A surface N atom (bonded to 3 Si; 2.0 Å below the adsorbate-free surface's top heavy atom; N-Si 1.72 to 1.75 Å) beside reacted InMe3 (split into CH3In (on N) and 2 × CH3 (on Si)) on β-Si3N4 (10-10) surface without adsorbates (coverage 0.76 per nm²) was studied in r2SCAN on r2SCAN+rVV10 geometries (remark: other products may be lower), where its N Bader charge (ground state) equals -2.33 e and its Bader atomic charge q(N) in the core-hole final state, hole charge counted equals -1.74 e.

Within r²SCAN, Zr on Al's site next to interstitial H in wurtzite AlN (P63mc) (charge 0) is found to have a QTAIM charge of a single N atom 3.4 Å away from the defect centre of -2.39 e, a QTAIM charge of a single Al atom 3.5 Å away from the defect centre of 2.40 e, a mean QTAIM charge q(N) of 2 atoms 4.1 Å from the centre of the defect of -2.39 e, a QTAIM charge of a single Al atom 4.5 Å away from the defect centre of 2.40 e, a QTAIM charge of a single Al atom 4.7 Å away from the defect centre of 2.40 e and a QTAIM charge of a single Al atom 5.3 Å away from the defect centre of 2.40 e.

A surface N atom (bonded to 5 Ti, and to Al of the adsorbate; level with the adsorbate-free surface's top heavy atom) beside intact adsorbed AlHMe2 on bare, unpassivated (100) TiN (coverage 0.86 per nm²) was studied in r2SCAN on r2SCAN+rVV10 geometries, where its N Bader charge (ground state) equals -2.00 e and its Bader atomic charge q(N) in the core-hole final state, hole charge counted equals -1.62 e.